Computed values

Within r²SCAN, A15 V3Pd (+3.38% shear deformation between [001] and [110]) is found to have a density of electronic states g(E) within roughly 0.2 eV on either side of the Fermi level of 1.492 states/eV per atom, an elastic strain energy of 3.297 meV/atom and a τ of 2.339 GPa. Within rMS-RPBEl, WRuCu (I4mm) (+2% biaxial strain in the (110) plane, other dimensions held) is found to have a density of electronic states g(E) within roughly 0.2 eV on either side of the Fermi level of 0.943 states/eV per atom and an average Fermi velocity of 2.052 10⁵ m/s. Within MS0, Mg4Rh2PtAu (R-3m) ((0001) biaxial strain, ε = -1%) is found to have a density of electronic states g(E) within roughly 0.2 eV on either side of the Fermi level of 0.144 states/eV per atom. Pt2Co3 (P-3m1) was studied in PBEsol, where its density of electronic states g(E) within roughly 0.2 eV on either side of the Fermi level equals 1.450 states/eV per atom, its spin polarization near the Fermi level equals -78.94 %, its elastic stiffness c11 equals 220.5 GPa, its elastic stiffness c12 equals 233.7 GPa, its elastic stiffness c13 equals 119.7 GPa and its elastic stiffness c33 equals 370.5 GPa. Within PBEsol, NbAu2Zn (Fm-3m) is found to have a density of electronic states g(E) within roughly 0.2 eV on either side of the Fermi level of 0.610 states/eV per atom and an average Fermi velocity of 4.324 10⁵ m/s. Within HSE06, Ni2W2Si3Ge (P4mm) is found to have a density of electronic states g(E) within roughly 0.2 eV on either side of the Fermi level of 0.544 states/eV per atom. Within PBEsol, Fe6AlSnC2 (Fm-3m) is found to have a density of electronic states g(E) within roughly 0.2 eV on either side of the Fermi level of 1.129 states/eV per atom, a spin polarization near the Fermi level of -36.34 %, a G_VRH of 151.5 GPa, a Hill-averaged Young's modulus of 380.8 GPa, an elastic stiffness c11 of 516.1 GPa and an elastic stiffness c12 of 132.8 GPa. Within optPBE-vdW, Co5Ni3Cu2 (Amm2) is found to have a density of electronic states g(E) within roughly 0.2 eV on either side of the Fermi level of 1.099 states/eV per atom, a spin polarization near the Fermi level of -71.52 % and a largest atomic spin magnetic moment of 1.649 Bohr magnetons. CoReS4 (Cmmm) was studied in r²SCAN, where its density of electronic states g(E) within roughly 0.2 eV on either side of the Fermi level equals 0.763 states/eV per atom. LuNiIn2 (Cmcm) (+1.2% biaxial strain in the (001) plane) was studied in PBEsol, where its density of electronic states g(E) within roughly 0.2 eV on either side of the Fermi level equals 0.412 states/eV per atom, its elastic strain energy equals 1.838 meV/atom and its average in-plane stress (tensile positive) equals 1.330 GPa. Within mBEEF, L12 TiAl3 (ε_[110] = -1%, uniaxial) is found to have a density of electronic states g(E) within roughly 0.2 eV on either side of the Fermi level of 0.541 states/eV per atom, an average Fermi velocity of 5.392 10⁵ m/s, an elastic strain energy of 2.483 meV/atom and a uniaxial stress σ (positive in tension) of -1.944 GPa. Cd4HgO5 (C2/m) (+3.6% biaxial strain in (001), no Poisson relaxation) was studied in AM05 (remark: doubtful: the average over energy may be far from the value at the Fermi level itself, and can even change the other way), where its density of electronic states g(E) within roughly 0.2 eV on either side of the Fermi level equals 0.284 states/eV per atom. Y4ScP5 (I4/m) was studied in rSCAN, where its density of electronic states g(E) within roughly 0.2 eV on either side of the Fermi level equals 0.082 states/eV per atom. Within r²SCAN, ZrTa2Ti3Ge2Si (Amm2) is found to have a density of electronic states g(E) within roughly 0.2 eV on either side of the Fermi level of 0.310 states/eV per atom. Within PBEsol, Fe3CoMnNi (P4mm) is found to have a density of electronic states g(E) within roughly 0.2 eV on either side of the Fermi level of 1.356 states/eV per atom, a spin polarization near the Fermi level of -26.32 % and a largest atomic spin magnetic moment of 2.680 Bohr magnetons. Within HSE06, ScTaMoIr (F-43m) (in the unit cell of TiTaMoIr) is found to have a density of electronic states g(E) within roughly 0.2 eV on either side of the Fermi level of 0.786 states/eV per atom, an average Fermi velocity of 3.936 10⁵ m/s, a G_VRH of 113.5 GPa, a Hill-averaged Young's modulus of 298.0 GPa, an elastic stiffness c11 of 456.2 GPa and an elastic stiffness c12 of 170.4 GPa. Ta3Zr2Fe2 (C2/m) (-1.2% biaxial strain in the (001) plane) was studied in HSE06, where its density of electronic states g(E) within roughly 0.2 eV on either side of the Fermi level equals 0.534 states/eV per atom, its elastic strain energy equals 4.050 meV/atom and its average in-plane stress (tensile positive) equals -3.277 GPa. Within r2SCAN-L, Ag3Sn (Imm2) is found to have a density of electronic states g(E) within roughly 0.2 eV on either side of the Fermi level of 0.289 states/eV per atom, an average Fermi velocity of 10.04 10⁵ m/s and a structural energy difference relative to the Pmmn form of 40.90 meV/atom. Within HSE06, CoNiGe2Si2 (R3m) (+3% biaxial strain in the (0001) plane) is found to have a density of electronic states g(E) within roughly 0.2 eV on either side of the Fermi level of 0.165 states/eV per atom. Within HSE06, FeIr6Cu (P4/mmm) (ε_[110] = -3.6%, uniaxial) is found to have a density of electronic states g(E) within roughly 0.2 eV on either side of the Fermi level of 0.649 states/eV per atom, a spin polarization near the Fermi level of -19.44 % and a largest atomic spin magnetic moment of 3.605 Bohr magnetons. HfTaGe (I4/mmm) was studied in PBEsol, where its density of electronic states g(E) within roughly 0.2 eV on either side of the Fermi level equals 0.438 states/eV per atom. hexagonal Sb2Te (ε_[11-20] = +3%, uniaxial) was studied in r²SCAN, where its density of electronic states g(E) within roughly 0.2 eV on either side of the Fermi level equals 0.072 states/eV per atom. Within HSE06, Y2RePt3Si4 (P-4m2) (+3% biaxial strain in the (001) plane) is found to have a density of electronic states g(E) within roughly 0.2 eV on either side of the Fermi level of 0.297 states/eV per atom, an elastic strain energy of 24.49 meV/atom and an average in-plane stress (tensile positive) of 7.632 GPa. In2B2NAs3 (Amm2) was studied in r2SCAN+D4, where its density of electronic states g(E) within roughly 0.2 eV on either side of the Fermi level equals 0.398 states/eV per atom. Within rev-vdW-DF2, VW2Si6 (Immm) (external pressure of 16 GPa) is found to have a density of electronic states g(E) within roughly 0.2 eV on either side of the Fermi level of 0.282 states/eV per atom. Within MS2, VBBiO (P4/nmm) is found to have a density of electronic states g(E) within roughly 0.2 eV on either side of the Fermi level of 0.303 states/eV per atom, a spin polarization near the Fermi level of 3.52 % and a largest atomic spin magnetic moment of 1.795 Bohr magnetons. Fe3CoAl4 (P4/mmm) (external pressure of 8 GPa) was studied in LDA, where its density of electronic states g(E) within roughly 0.2 eV on either side of the Fermi level equals 0.880 states/eV per atom, its spin polarization near the Fermi level equals -56.88 % and its largest atomic spin magnetic moment equals 0.648 Bohr magnetons. Within PBEsol, Y4Zn3In (R-3m) ((11-20) biaxial strain, ε = +2%) is found to have a density of electronic states g(E) within roughly 0.2 eV on either side of the Fermi level of 0.926 states/eV per atom, an elastic strain energy of 6.847 meV/atom and an average in-plane stress (tensile positive) of 2.459 GPa. ZrMo2Se4Te2 (Cm) was studied in BEEF-vdW, where its density of electronic states g(E) within roughly 0.2 eV on either side of the Fermi level equals 0.510 states/eV per atom. Within v2-sregTM, PtTe2 (P-3m1) is found to have a density of electronic states g(E) within roughly 0.2 eV on either side of the Fermi level of 0.408 states/eV per atom and an average Fermi velocity of 5.448 10⁵ m/s. Within HSE06, Mo2RhAl (P4/mmm) is found to have a density of electronic states g(E) within roughly 0.2 eV on either side of the Fermi level of 0.310 states/eV per atom, an average Fermi velocity of 3.461 10⁵ m/s, a G_VRH of 114.5 GPa, a Hill-averaged Young's modulus of 296.5 GPa, an elastic stiffness c11 of 517.8 GPa and an elastic stiffness c12 of 49.61 GPa. Within PBEsol, Fe3InCd2 (P4/mmm) is found to have a density of electronic states g(E) within roughly 0.2 eV on either side of the Fermi level of 0.738 states/eV per atom, a spin polarization near the Fermi level of -44.72 %, a largest atomic spin magnetic moment of 2.608 Bohr magnetons, a magnetocrystalline anisotropy constant K (K > 0 for an easy axis) of -1.831 MJ/m³, a M_orb for the most magnetic atomic species of 0.076 Bohr magnetons and a G_VRH of 46.33 GPa.